First-principles data

HfSn2S4Se2 (space group C2/m), sheet, 2 layers; HSE06+D3(BJ); calculated smallest direct gap 1.587 eV; hole mass (harmonic mean over directions) 0.256 m_e
tetragonal LiAgSO4 (space group I-4), (100)-oriented surface, 5.1 Å thick layer; PBEsol; calculated smallest direct gap 3.007 eV
SnPtSe4 (space group C2/m), sheet, 1 layer; optB88-vdW; calculated smallest direct gap 1.234 eV
rhombohedral Ra2AsI (space group R-3m), (11-20)-oriented surface, 7.4 Å thick layer; HISS; calculated smallest direct gap 0.881 eV
rhombohedral potassium tribromide (space group R-3m), (10-10)-oriented surface, 10.7 Å thick layer; HISS; calculated smallest direct gap 3.532 eV
orthorhombic Hg2Zn3Se5 (space group Imm2), (100)-oriented surface, 6.2 Å thick layer; HSE06; calculated smallest direct gap 2.169 eV
orthorhombic BeCdSe2 (space group Pna21); HSE06; calculated smallest direct gap 2.829 eV
tetragonal Cs2SnCl2At2 (space group I4/mmm), (100)-oriented surface, 5.6 Å thick layer; HSE06; calculated smallest direct gap 3.226 eV